{"formula": "interstitial H in amorphous In-Ga-Zn oxide (In:Ga:Zn = 1:2:1)", "case": "charge +1, as a hydroxyl whose O is bonded to Ga at 2.07 Å, In at 2.23 Å, In at 2.25 Å, with the next O 2.04 Å from H", "xc": "r2SCAN", "remark": "a learned potential made the glass; this method's wavenumbers just missed their lab check", "harmonic O-H stretching frequency [1/cm]": 3509, "O–H bond length [Å]": 0.978, "Bader charge of H [e]": 0.61}
{"formula": "Sn substitutional at the S site of freestanding single-layer 2H-MoS2", "xc": "rev-vdW-DF2", "remark": "a lower bound, as the guest's own compounds aren't counted; not checked against measurements", "E_f(q = 0), Mo-rich, μ_Sn = μ(α-Sn) [eV]": 1.46, "E_f(q = 0), S-rich, μ_Sn = μ(α-Sn) [eV]": 2.80}
{"formula": "amorphous indium zinc oxide with an atomic In:Zn ratio of 1:2", "case": "O atom (bonded to 1 In and 3 Zn; 3.77 Å from the defect) at an O vacancy (charge 0; the missing O was bonded to 1 In and 3 Zn; nearest metals In at 1.9 Å, Zn at 2.0 Å, Zn at 2.5 Å, Zn at 2.6 Å and Zn at 3.3 Å)", "xc": "r2SCAN", "remark": "such values missed their lab check; a learned potential made the glass; the structure isn't a minimum in HSE06; includes a lasting rearrangement of the glass", "¹⁷O NMR quadrupolar coupling parameter C_Q [MHz]": 2.34, "quadrupole asymmetry parameter η": 0.51}
{"formula": "CH3NH(a) → CH2NH(a) + H(a) on the Si-terminated (111) face of CoSi2", "xc": "harmonic transition-state theory on optB88-vdW//rev-vdW-DF2", "remark": "the same calculation in rev-vdW-DF2 missed its lab check on barriers", "log10(k_f/s⁻¹) at 200 °C": 0.0, "log10(k_f/s⁻¹) at 300 °C": 2.3, "log10(k_f/s⁻¹) at 400 °C": 4.0, "log10 k_b (s⁻¹ per site, unit coverages) at 300 °C": 5.8}
{"formula": "gas-phase ion-pair formation e⁻ + BMe2(NH2) → BMe(NH2)⁺ + CH3⁻ + e⁻", "xc": "ωB97M-V//ωB97X-D3(BJ)", "remark": "not checked against measurements", "reaction threshold energy from thermochemistry at 0 K [eV]": 10.38}
{"formula": "first intermediate in the aqueous cleavage of the B-O bond of BF2-OSi(OH)3 (a cluster model of borosilicate glass) by acid hydrolysis with H3O⁺", "case": "3 further explicit waters, etchant at 1 mol/L, associative path; at this point: adduct", "xc": "B3LYP-D4/C-PCM", "B–O_LG distance (LG: leaving group) [Å]": 1.427}
{"formula": "Sc-doped wurtzite AlN with Sc on 33.3% of cation sites, confined to alternate (0001) planes", "case": "Al32Sc16N48 periodic cell, no epitaxial constraint, relaxed lattice, free of domain walls", "xc": "LDA", "second-order elastic constant C11 [GPa]": 309, "second-order elastic constant C12 [GPa]": 143, "second-order elastic constant C13 [GPa]": 139, "second-order elastic constant C33 [GPa]": 219, "second-order elastic constant C44 [GPa]": 89}
{"formula": "cobalt monosilicide (CoSi)", "sg": "P213", "case": "free-standing [111] nanowire (d = 0.98 nm), Co27Si27 per period, 54 atoms in total", "xc": "r2SCAN", "remark": "partly reconstructed from the ideal cut; magnetic here, unlike the bulk, perhaps spuriously", "g(E_F), electronic density of states per atom at the Fermi level [states/(eV atom)]": 0.197}